* Ba2YPaO6 (Fm-3m): HSE06 volume per atom 16.9 Å³ per atom
* Cu3TiS3I (R3m): PBE volume per atom 22.8 Å³ per atom